Calculated properties

We ran PBE0-D3(BJ)//ωB97X-D3(BJ) on the gas-phase electron-impact dissociative ionization e + TiOBr → TiO⁺ + Br + 2e (remark: not checked against measurements) and found that its minimum energy thermochemically required for the reaction at 0 K is 10.89 eV.

We ran PBE0-D3(BJ)//ωB97X-D3(BJ) on dissociative electron attachment to gas-phase PdO2 yielding PdO⁻ + O (remark: not checked against measurements; a ground state's spin is unsure) and found that its minimum energy thermochemically required for the reaction at 0 K is 1.07 eV.